r²SCAN+rVV10 run on α-cristobalite SiO2(101) with 4.9 single silanols per nm², band of the O-H stretch of OH bonded to La (2 modes per cell) at the reacting site before the step La-O-H* + Hf(NMe2)4 → La-O-Hf(NMe2)3* + HNMe2 (earlier: LaCp3 binds at O-H and loses Cp as CpH, then H2O replaces the grafted group's Cp with OH, releasing CpH (twice)), 1.6 nm² cell (remark: other bonds also changed, which the equation doesn't show) finished: average bond length for the stretching mode = 0.958 Å, bond-projected interatomic force constant in Cartesian coordinates = 51.4 eV/Å²